Crystal; Theory; Remark; Thermodynamic energy threshold E_thr at 0 K [eV]
gas-phase dissociative ionization e⁻ + CoCp(SMe2) → CoCp⁺ + Me2S + 2 e⁻; B2GP-PLYP-D3(BJ)//ωB97X-D3(BJ); not checked against measurements; 8.59
gas-phase ion-pair formation e⁻ + GeMe2(CF3) → GeMe2⁺ + CF3⁻ + e⁻; CCSD(T)//ωB97X-D3(BJ); not checked against measurements; 8.34
gas-phase dissociative electron attachment e⁻ + Zr(NCO)(NMe2)3 → Zr(NCO)(NMe2)2⁻ + NMe2; B2GP-PLYP-D3(BJ)//ωB97X-D3(BJ); not checked against measurements; 3.47
Fe(CO)4⁺ + PF3 + 2e⁻ channel in electron ionization of gas-phase Fe(CO)4(PF3); r2SCAN-D4//ωB97X-D3(BJ); "not checked against measurements; the double hybrid and the other functionals disagree; a ground state's spin is unsure"; 9.52
dissociative attachment process e + NbF3Cl2 → F + NbF2Cl2⁻ in the gas phase; CCSD(T)//ωB97X-D3(BJ); "not checked against measurements; a large triples correction; a ground state's spin is unsure"; 2.97
gas-phase dissociative ionization e⁻ + VPhCl3 → VPhCl2⁺ (rearranged) + Cl + 2 e⁻; PBE0-D3(BJ)//ωB97X-D3(BJ); not checked against measurements; 11.28
gas-phase ion-pair formation e⁻ + Co(CO)(NO)(NMe3) → Co(CO)(NMe3)⁺ + NO⁻ + e⁻; r2SCAN-D4//ωB97X-D3(BJ); not checked against measurements; 8.00
the gas-phase ion-pair formation e⁻ + Fe(CO)4(N2) → Fe(CO)3(N2)⁻ + CO⁺ + e⁻; PBE0-D3(BJ)//ωB97X-D3(BJ); "not checked against measurements; the double hybrid and the other functionals disagree"; 13.39
capture of a free electron by vapor-phase Cr(CO)4 with dissociation to Cr(CO)3⁻ + CO; CCSD(T)//ωB97X-D3(BJ); "not checked against measurements; some of this molecule's thresholds have a large triples correction; a ground state's spin is unsure"; 0.63
gas-phase dissociative ionization e⁻ + NbO(OH)(OiPr)2 → NbO(OiPr)2⁺ + OH + 2 e⁻; PBE0-D3(BJ)//ωB97X-D3(BJ); not checked against measurements; 11.82
gas-phase dissociative electron attachment e⁻ + TaCl3(OiPr)2 → TaCl2(OiPr)2 + Cl⁻; B2GP-PLYP-D3(BJ)//ωB97X-D3(BJ); not checked against measurements; 0.82
the gas-phase dissociative ionization e⁻ + PtBr2(CO)2 → PtBr2(CO) + CO⁺ + 2 e⁻; CCSD(T)//ωB97X-D3(BJ); not checked against measurements; 15.69
gas-phase dissociative electron attachment e⁻ + CuCp(CO) → Cu(CO)⁻ (as loosely held pieces) + Cp; CCSD(T)//ωB97X-D3(BJ); "not checked against measurements; a ground state's spin is unsure"; 3.43
gas-phase dissociative ionization e⁻ + InCl(OtBu) → In(OtBu)⁺ + Cl + 2 e⁻; CCSD(T)//ωB97X-D3(BJ); not checked against measurements; 10.25
dissociative attachment process e + ZrCl4(C2H4) → Cl + ZrCl3(C2H4)⁻ in the gas phase; CCSD(T)//ωB97X-D3(BJ); not checked against measurements; 1.49
the gas-phase dissociative ionization e⁻ + Co(SiCl3)(CO) → Co(CO)⁺ + SiCl3 + 2 e⁻; CCSD(T)//ωB97X-D3(BJ); not checked against measurements; 9.94